[DFT-r2SCAN] Ni3Sn (I4/mmm, #139), -1% biaxial strain parallel to (110): strain perpendicular to the (110) plane = 1.054 %
[DFT-r2SCAN] Ruddlesden-Popper Sr2TiO4 (I4/mmm), +1% biaxial strain in the (110) plane: strain perpendicular to the (110) plane = -0.623 %
[DFT-r2SCAN] MgAg2Cu (I4/mmm, #139), +2.4% biaxial strain parallel to (110): strain perpendicular to the (110) plane = -1.878 %
[DFT-r2SCAN] gamma-TiCu, +1.5% biaxial strain parallel to (110): strain perpendicular to the (110) plane = -1.124 %
[DFT-HSE06] ordered ZnS0.5Se0.5 (I-42d, #122), +1% biaxial strain parallel to (110): strain perpendicular to the (110) plane = -0.708 %
[DFT-PBEsol] Sc3CoIn2 (P4/mmm, #123), -2.4% biaxial strain parallel to (110): strain perpendicular to the (110) plane = 1.766 %
[DFT-r2SCAN] chalcopyrite CuBS2, +1% biaxial strain parallel to (110): strain perpendicular to the (110) plane = -0.548 %
[DFT-r2SCAN] β-beryllia, -2% biaxial strain parallel to (110): strain perpendicular to the (110) plane = 1.055 %